Compound, Space group, Case, Functional, ²⁷Al CQ [MHz], Atomic spin population (Voronoi partitioning) [electrons]
α-Al2O3, "R-3c, rhombohedral", "N_O-N_O complex, charge +1, spin 1/2, about C1 symmetry, nucleus: Al with 5 O at 1.84 to 1.98 Å and 1 N at 2.00 Å, 2.83 Å from the atom with the most spin", PBEsol on HSE06 geometries, 2.74, 0.033
2H-AlN, -, "Cl_N defect, charge +1, spin 1/2, about Cs symmetry, nucleus: Al with 3 N at 1.85 to 1.87 Å, 1 Cl at 2.46 Å and 2 Al at 2.59 to 2.60 Å, with the most spin", r2SCAN on HSE06 geometries, 10.4, 0.308